{"formula": "Cl solutes at the asymmetric Σ75 52.2° (3 -4 0)/(2 -11 10) interface in fcc Cu", "case": "lowest arrangement found, 8.34 solute atoms per nm²", "xc": "RPBE", "remark": "not checked against measurements; the solute changed the boundary's structure", "mean E_seg per solute from the lowest-energy site in bulk Cu, negative if bound [eV]": -2.07}